Calculations on Pca2₁ Hf$_{0.5}$Zr$_{0.5}$O$_2$ with 12.5% Ce on the cation sites ((001) layer biaxially strained by 0%, one Hf$_{14}$Zr$_{14}$Ce$_4$O$_{64}$ quasirandom cell, no configurational averaging) with r2SCAN+rVV10 (remark: not checked against measurements) yield a mean static permittivity (at fixed strain) of 25.5, a static permittivity normal to the film (at fixed strain) of 27.7, a mean optical permittivity of 5.17, a static permittivity along the long axis a (at fixed strain) of 22.0, a static permittivity along b (at fixed strain) of 26.8 and a static permittivity along the polar axis c (at fixed strain) of 27.7.
Calculations on perovskite-type SrTiO$_3$ in which yttrium replaces 3 of the strontium atoms and aluminum replaces 3 of the titanium atoms in 8 formula units (single SQS realization, relaxed to zero stress then held at constant strain, P1 symmetry, a ≤ b ≤ c in the pseudocubic frame, monodomain state at 0 K) with r2SCAN+rVV10 with PBEsol's Born charges and ε∞ (remark: this method missed its lab check; the cell is polar, so this may be a frozen ferroelectric's response; omits the quantum motion that keeps real SrTiO3 non-polar) yield a mean static permittivity of 71.0, a static permittivity along a of 98.1, a static permittivity along b of 73.1 and a static permittivity along c of 41.7.